formula; system; method; remark; result
a-InGaZnO (In:Ga:Zn = 1:4:1); "O atom (bonded to 2 Ga and 1 Zn; 3.42 Å from the defect) at an O vacancy holding two H (charge 0; as two H on metals; the missing O was bonded to 2 Ga and 1 Zn; nearest metals Ga at 1.8 Å, Ga at 2.4 Å, Zn at 2.6 Å, Ga at 3.0 Å and Ga at 3.6 Å)"; r²SCAN; "not checked against measurements; a learned potential made the glass; includes a lasting rearrangement of the glass; with the core hole its sign may differ"; "O 1s binding energy shift without final-state effects, relative to the O average in the defect-free film 0.29 eV; ΔEB(O 1s, initial state) with respect to the same site in the defect-free cell -0.12 eV"
amorphous Ga-Zn-O with Ga:Zn = 5:1; "O atom (bonded to 3 Ga; 3.12 Å from the defect) at an O vacancy holding two H (charge +2; as one H on metal and a hydroxyl; the missing O was bonded to 2 Ga and 1 Zn; nearest metals Ga at 1.8 Å, Ga at 2.1 Å, Zn at 2.5 Å, Ga at 2.9 Å and Ga at 3.1 Å)"; r²SCAN; "such values missed their lab check; a learned potential made the glass"; "C_Q (e²qQ/h) of ¹⁷O 4.79 MHz; asymmetry parameter of the nuclear quadrupole interaction 0.57"